Computed values

crystal  space group  theory  hole mass (harmonic mean over directions) [m_e]
SrCdYTaO6  F-43m  SCAN  0.604